{"formula": "corundum-type V2O3", "sg": "R-3c", "case": "(10-11) surface, 6.0 Å film", "xc": "PBEsol", "total magnetic moment per atom [μB/atom]": 0.80}
{"formula": "NiPt2Fe3 (100)", "sg": "C2/m", "case": "6.4 Å film", "xc": "GAM", "total magnetic moment per atom [μB/atom]": 1.75}
{"formula": "Al4MoTi (110)", "sg": "Imma", "case": "8.2 Å film", "xc": "HSE12", "total magnetic moment per atom [μB/atom]": 0.13}
{"formula": "CrMn2CGe (100)", "sg": "I4/mcm", "case": "5.2 Å film", "xc": "HSE06", "total magnetic moment per atom [μB/atom]": 1.88}
{"formula": "Ni4Co", "sg": "I4/m", "xc": "PBEsol", "total magnetic moment per atom [μB/atom]": 0.83}
{"formula": "Al2Ti6C", "case": "(111)-oriented film, about 14 Å thick (on the ordered crystal's own axes), with Cd for the outermost Al", "xc": "PBEsol", "total magnetic moment per atom [μB/atom]": 0.22}
{"formula": "CoPtCu2", "sg": "I-4m2", "xc": "r2SCAN", "remark": "doubtful: the run may have ended in a false, metastable or unconverged electronic or spin state", "total magnetic moment per atom [μB/atom]": 0.59}
{"formula": "NiVBaP2", "sg": "I-4m2", "xc": "r2SCAN", "total magnetic moment per atom [μB/atom]": 0.21}
{"formula": "AlPd8Fe2 (100)", "sg": "C2/m", "case": "6.6 Å film", "xc": "PBEsol", "total magnetic moment per atom [μB/atom]": 0.76}
{"formula": "NiPd4Fe3", "sg": "I4/mmm", "xc": "BEEF-vdW", "total magnetic moment per atom [μB/atom]": 1.37}
{"formula": "Al3Mn (100)", "sg": "P4_2/mnm", "case": "15.5 Å film", "xc": "HSE06", "total magnetic moment per atom [μB/atom]": 0.56}
{"formula": "Ni8V", "sg": "I4/mmm", "xc": "PBEsol", "total magnetic moment per atom [μB/atom]": 0.14}
{"formula": "rock salt chromium nitride (001)", "case": "6.1 Å film", "xc": "HSE12", "remark": "not the ground state", "total magnetic moment per atom [μB/atom]": 1.49}
{"formula": "Ni2Pd (10-11)", "sg": "P-3m1", "case": "8.8 Å film", "xc": "r²SCAN+rVV10", "total magnetic moment per atom [μB/atom]": 0.66}
{"formula": "Rh4Co4W", "sg": "Cm", "xc": "LDA", "total magnetic moment per atom [μB/atom]": 0.63}
{"formula": "RuFeSr2O6", "sg": "Fm-3m", "xc": "LDA", "total magnetic moment per atom [μB/atom]": 0.60}